Computed values

Sc1 Si2 (Cmcm, orthorhombic) by r2SCAN meta-GGA -> crystallographic density D_x 3.327 g cm⁻³, mean NN distance 2.571 angstrom, unit-cell edge length a 3.740 angstrom, lattice parameter b 14.71 angstrom, lattice parameter c 3.669 angstrom, ⟨d_NN⟩ (Sc site, 10-fold coordination) 2.818 angstrom
Co1 Cu2 In4 (R-3m, rhombohedral) by DFT (PBEsol) -> crystallographic density D_x 8.599 g cm⁻³, mean NN distance 2.689 angstrom, unit-cell edge length a 3.127 angstrom, lattice parameter c 44.16 angstrom, ⟨d_NN⟩ (In site, 12-fold coordination) 2.979 angstrom
Co1 Si2 Ta1 Zr1 (C2/m, monoclinic) by r2SCAN meta-GGA -> crystallographic density D_x 8.654 g cm⁻³, mean NN distance 2.414 angstrom, unit-cell edge length a 9.898 angstrom, lattice parameter b 3.709 angstrom, lattice parameter c 9.189 angstrom, lattice angle β of the conventional cell 118.2 degrees
Ca2ScSbO6 (Fm-3m) by HSE06 hybrid DFT -> crystallographic density D_x 4.486 g cm⁻³, mean NN distance 2.132 angstrom, unit-cell edge length a 7.978 angstrom, ⟨d_NN⟩ (Sb site, 6-fold coordination) 1.948 angstrom
Ca1 La1 Sn4 (F-43m, cubic) by r2SCAN meta-GGA -> crystallographic density D_x 6.309 g cm⁻³, mean NN distance 3.298 angstrom, unit-cell edge length a 8.829 angstrom, ⟨d_NN⟩ (Sn site, 6-fold coordination) 3.122 angstrom
Pb1 Pt1 U1 (P-62m, hexagonal) by DFT (PBEsol) -> crystallographic density D_x 15.90 g cm⁻³, mean NN distance 2.903 angstrom, unit-cell edge length a 7.560 angstrom, lattice parameter c 4.053 angstrom, ⟨d_NN⟩ (Pb site, 4-fold coordination) 2.830 angstrom
Mn4CdGaC2 (P-6m2) by r2SCAN meta-GGA -> crystallographic density D_x 7.306 g cm⁻³, mean NN distance 2.186 angstrom, unit-cell edge length a 2.929 angstrom, lattice parameter c 13.03 angstrom, ⟨d_NN⟩ (Cd site, 12-fold coordination) 2.918 angstrom
Nb2TaAl (P4/mmm) by r2SCAN meta-GGA -> crystallographic density D_x 9.394 g cm⁻³, mean NN distance 2.825 angstrom, unit-cell edge length a 3.395 angstrom, lattice parameter c 6.037 angstrom, ⟨d_NN⟩ (Nb site, 14-fold coordination) 3.022 angstrom